First-principles data

| formula | theory | r_max of interstitial sites (site centre to nearest nucleus) [Å] |
|---|---|---|
| the Σ19 (116)[1-10] symmetric tilt grain boundary in bcc Mo | r2SCAN | 2.23 |
| (20-23)[1-210] symmetric tilt grain boundary in AlB2-type TiB2 | r2SCAN | 2.03 |